{"compound": "Ca2MnIrO6", "space_group": "P21/c", "method": "DFT-r2SCAN", "formation enthalpy [eV/atom]": -2.23}
{"compound": "LuSc(BO3)2", "space_group": "R-3", "method": "DFT-r2SCAN", "formation enthalpy [eV/atom]": -3.30}